Simulation summary

W<sub>2</sub>Ti(100) surface (space group Fmmm), thickness t = 6.3 Å
functional: SevenNet-l3i5 (machine-learned potential)
surface energy: 4.00 J/m²